Calculated properties

amorphous InGaZnO4 with a low mass density of 5.53 g cm⁻³, O atom (bonded to 2 In and 1 Ga; 2.74 Å from the defect) at interstitial H (charge -1; as H on metal; nearest metals In at 1.8 Å, In at 2.1 Å, Zn at 2.9 Å, In at 3.4 Å and In at 3.5 Å) by DFT-r2SCAN (remark: such values missed their lab check; a learned potential made the glass; usually not the lowest form at this charge) => electric quadrupole coupling constant C_Q of the O-17 nucleus 4.35 MHz, quadrupolar asymmetry 0.23
rearranged clean β-Ga2O3(010) following O → 2 Cl substitution at 0.7 sites/nm², in-plane supercell area: 1.37 nm2 by r2SCAN+rVV10 (remark: a rebuilt layer, which a real surface needn't reach) => highest occupied energy level in the top half of the slab with respect to vacuum -6.83 eV, E_CBM − E_vac for the slab's top half -4.67 eV
wurtzite-type GaN with zinc substituted on 16.7% and hafnium on 16.7% of the cation sites, zero stress, one Ga32Zn8Hf8N48 special quasirandom structure (SQS) by r2SCAN+rVV10 (remark: not checked against measurements) => c-axis longitudinal speed of sound under open-circuit conditions 6.49 km/s
the reaction TiCp(NH)Cl2* → TiCpNCl2* + H* on N/Ti-terminated TiN(100) by RPBE//rev-vdW-DF2 => E_a from the adsorbed reactant 1.08 eV
bare molybdenum(110), reaction phenol → C6H5O* + H* (by C-H scission), 1.12 nm² periodic slab model by r2SCAN+rVV10 (remark: this method missed its lab check on barriers) => activation barrier relative to the adsorbed state 0.95 eV, transition-state energy referenced to the reactants at infinite separation -2.05 eV
monoclinic ZrO2, S atom occupying an O lattice site, O site with 3 Zr ligands, mean bond length 2.09 Å, net spin moment 0 μB when the charge is +4 and 1 μB when it is +3 by DD-r2SCAN (remark: it has rearranged away from the named sites; one charge is never the lowest (negative U)) => ε(+4/+3) − E_v 2.62 eV, E_c − ε(+4/+3) 3.39 eV
InBr3 adsorbed on hydroxylated α-Al2O3(0001), with 15.3 bridging OH per nm², coverage 0.73 per nm², intact by r2SCAN+rVV10 => net charge of the adsorbed species by Bader partitioning -0.08 e, vacuum level shift ΔE_vac due to adsorption 1.76 eV
(O2)_i in amorphous In–Ga–Zn–O (In:Ga:Zn = 5:1:3), mean over sites next to voids by DD-PBE0 (remark: a learned potential made the glass; not checked against measurements, and a related check on crystals missed; the sites that gave a value needn't be typical) => E_c − ε(0/−2) 0.62 eV
Al,Ta-codoped polar orthorhombic Hf0.5Zr0.5O2 (Pca2₁) with 6.25% Al and 6.25% Ta on the cation sites, fully relaxed, one Hf14Zr14Al2Ta2O64 special quasirandom structure (SQS), single-domain, x_1 along the long axis and x_3 along P, with P referenced to fluorite by DFT-PBEsol (remark: not checked against measurements) => piezoelectric coefficient e33 -1.60 C/m2, piezoelectric coefficient e31 -2.24 C/m2, piezoelectric coefficient e32 -1.73 C/m2, piezoelectric coefficient e15 -0.39 C/m2, piezoelectric coefficient e24 0.79 C/m2
β-Si3N4(0001) substrate with 6.0 OH sites/nm² and 6.0 NH sites/nm², ordered monolayer of the silanetriol C6H8O3Si (O-H* + R-Si(OH)3 → O-Si(OH)2R* + H2O, R = phenyl), packing density 2 molecules/nm², 1 per supercell by r2SCAN+rVV10 on rev-vdW-DF2 geometries (remark: this kind of calculation missed its lab check; such changes were mostly too negative; the silanes aren't cross-linked) => vacuum level shift ΔE_vac on coating, excluding band bending -2.03 eV
gas-phase ligand-exchange TS for MoO2I2 + Si2H6 → MoH(O)2I + SiH3SiH2I, singlet PES by ωB97X-D3(BJ) => Si···I separation in the nascent bond 2.71 Å, Mayer bond index for the forming Si-I bond 0.61
oxygen vacancy in amorphous Ga–Zn–O (Ga:Zn = 1:5), 150-atom supercell, sample 1 by HISS + transition-state theory with r2SCAN prefactors (remark: a learned potential made the glass; not checked against measurements) => diffusion activation energy of the defect (charge state +2, 100–400 °C) 1.50 eV, log10 of the Arrhenius prefactor of the diffusivity in cm²/s for charge +2 between 100 and 400 °C -1.6